Simulation summary

| crystal | symmetry | functional | enthalpy of formation [eV/atom] |
|---|---|---|---|
| TaFe4Pd | No. 216 | r²SCAN | -0.08 |
| SrLaGa | No. 62 | r²SCAN | -0.45 |
| MgIrB | P6222 | r²SCAN | -0.50 |
| SrScIn | No. 194 | r²SCAN | -0.30 |
| BiIn2RuO8 | Cmmm | r²SCAN | -1.33 |
| Rb5SiAs3 | No. 62 | r2SCAN+rVV10 | -0.58 |
| Ba10Sr6Ca | P-31m | r²SCAN | 0.04 |
| Ba3Ag4Ge2 | C2/m | r²SCAN | -0.39 |